| Formula | Space group | Case | Theory | Remark | Electron effective mass m* [m_0] |
|---|---|---|---|---|---|
| C3BrN | P21/m | at 8 GPa | PBEsol+D3 | - | 0.64 |
| Sr2ScNbO6 | I4/m | - | PBEsol | doubtful | 0.76 |